Task: estimate the vdW-DF-cx result for Mg2SnGeSe6 (R3).
Answer: density of states N(E) averaged over approximately E<sub>F</sub> ± 0.2 eV 0.141 states/eV per atom

Task: estimate the HSE06 result for HfTiRu2 (Fm-3m) (+1.2% biaxial strain in the (001) plane).
Answer: density of states N(E) averaged over approximately E<sub>F</sub> ± 0.2 eV 0.165 states/eV per atom, strain-induced change in total energy 6.666 meV/atom and average in-plane normal stress (+ tensile, − compressive) 5.706 GPa

Task: estimate the HISS result for CaPdAl<sub>6</sub> (P4/mmm) ((001)-plane biaxial strain: -0.8%).
Answer: density of states N(E) averaged over approximately E<sub>F</sub> ± 0.2 eV 0.244 states/eV per atom, strain-induced change in total energy 1.333 meV/atom and average in-plane normal stress (+ tensile, − compressive) -1.072 GPa

Q: What does LDA give for FeNbF6 (Fm-3m) (+1% biaxial strain in the (001) plane, other dimensions held)?
A: The density of states N(E) averaged over approximately E<sub>F</sub> ± 0.2 eV is 0.568 states/eV per atom, the spin polarization P close to the Fermi level is -99.99 %, the largest on-site spin moment is 3.534 μB, the strain-induced change in total energy is 2.611 meV/atom and the average in-plane normal stress (+ tensile, − compressive) is 2.679 GPa.

Q: What does LDA give for AgZr<sub>3</sub> (I4/mmm)?
A: The density of states N(E) averaged over approximately E<sub>F</sub> ± 0.2 eV is 1.059 states/eV per atom and the average Fermi velocity is 2.971 10⁵ m/s.

Task: estimate the r2SCAN result for SrLaAg<sub>2</sub>Si<sub>2</sub> (P-3m1) (in the SrLaAg<sub>2</sub>Ge<sub>2</sub> lattice).
Answer: density of states N(E) averaged over approximately E<sub>F</sub> ± 0.2 eV 0.585 states/eV per atom

Task: estimate the HSE06 result for WAu<sub>3</sub> (Pmmm).
Answer: density of states N(E) averaged over approximately E<sub>F</sub> ± 0.2 eV 0.450 states/eV per atom and average Fermi velocity 5.352 10⁵ m/s

Q: What does PBEsol give for TaPd<sub>2</sub> (Immm) (-0.75% [001] uniaxial strain)?
A: The density of states N(E) averaged over approximately E<sub>F</sub> ± 0.2 eV is 0.585 states/eV per atom, the average Fermi velocity is 5.316 10⁵ m/s, the strain-induced change in total energy is 0.702 meV/atom and the axial stress under uniaxial loading (tensile positive) is -2.038 GPa.

Task: estimate the LDA result for TiAg (Pmma) (+2.4% biaxial strain in the (010) plane).
Answer: density of states N(E) averaged over approximately E<sub>F</sub> ± 0.2 eV 1.589 states/eV per atom, average Fermi velocity 2.471 10⁵ m/s and largest on-site spin moment 0.000 μB

Q: What does SCAN+rVV10 give for MoAs2 (C2/m) (+1.6% biaxial strain in the (001) plane)?
A: The density of states N(E) averaged over approximately E<sub>F</sub> ± 0.2 eV is 0.371 states/eV per atom.

Q: What does vdW-DF-cx give for V<sub>4</sub>NiGaC<sub>2</sub> (P-6m2)?
A: The density of states N(E) averaged over approximately E<sub>F</sub> ± 0.2 eV is 0.623 states/eV per atom.

Task: estimate the BEEF-vdW result for Sn<sub>2</sub>PbSi (P3m1) (at 3 gigapascals).
Answer: density of states N(E) averaged over approximately E<sub>F</sub> ± 0.2 eV 0.220 states/eV per atom

Task: estimate the rMS-RPBEl result for SnSiC (Imm2) (on the lattice of GeSiC).
Answer: density of states N(E) averaged over approximately E<sub>F</sub> ± 0.2 eV 0.163 states/eV per atom

Q: What does PBEsol give for WPt<sub>5</sub> (P-62m)?
A: The density of states N(E) averaged over approximately E<sub>F</sub> ± 0.2 eV is 1.080 states/eV per atom.

Q: What does r2SCAN give for HfTi3P4 (Pm-3m) (on the lattice of HfZr3P4)?
A: The density of states N(E) averaged over approximately E<sub>F</sub> ± 0.2 eV is 0.736 states/eV per atom.

Q: What does r2SCAN+SOC give for TaCu<sub>3</sub>Zn<sub>2</sub> (P4/mmm)?
A: The density of states N(E) averaged over approximately E<sub>F</sub> ± 0.2 eV is 0.384 states/eV per atom.

Task: estimate the HSE06 result for La<sub>3</sub>Zn<sub>2</sub>Ga (Cmmm).
Answer: density of states N(E) averaged over approximately E<sub>F</sub> ± 0.2 eV 0.860 states/eV per atom

Task: estimate the HSE06 result for Sn<sub>2</sub>Si<sub>3</sub>C<sub>4</sub>Ge (R3m) (at 6 gigapascals).
Answer: density of states N(E) averaged over approximately E<sub>F</sub> ± 0.2 eV 0.086 states/eV per atom

Q: What does r2SCAN-L give for Ir3Ga2Al (P4/mmm)?
A: The density of states N(E) averaged over approximately E<sub>F</sub> ± 0.2 eV is 0.392 states/eV per atom.

Q: What does LDA give for MgScIrNi (F-43m)?
A: The density of states N(E) averaged over approximately E<sub>F</sub> ± 0.2 eV is 0.341 states/eV per atom, the average Fermi velocity is 4.167 10⁵ m/s, the free-carrier plasma energy averaged over all directions is 3.390 eV and the direction-averaged ρλ is 22.83 10⁻¹⁶ Ω m².

Task: estimate the optB88-vdW result for NbReSe<sub>2</sub>Te<sub>2</sub> (P3m1).
Answer: density of states N(E) averaged over approximately E<sub>F</sub> ± 0.2 eV 0.870 states/eV per atom and largest on-site spin moment 0.005 μB

Q: What does r2SCAN give for ScTa5 (Cmmm)?
A: The density of states N(E) averaged over approximately E<sub>F</sub> ± 0.2 eV is 1.369 states/eV per atom.

Q: What does PBEsol give for Pt5Au (P4/mmm) (at 10 GPa)?
A: The density of states N(E) averaged over approximately E<sub>F</sub> ± 0.2 eV is 1.424 states/eV per atom.

Q: What does PBEsol give for C49 hafnium digermanide ((010)-plane biaxial strain: -4.5%)?
A: The density of states N(E) averaged over approximately E<sub>F</sub> ± 0.2 eV is 0.301 states/eV per atom, the strain-induced change in total energy is 60.12 meV/atom and the average in-plane normal stress (+ tensile, − compressive) is -13.26 GPa.